First-principles data

According to rMS-RPBEl, VNiGa (space group P63/mmc) has a formation energy per atom of -0.3 eV/atom.

According to r²SCAN, GdAu2Mg (space group Fm-3m) has a lowest zone-center optical phonon frequency (negative if imaginary) of 54.46 cm^-1.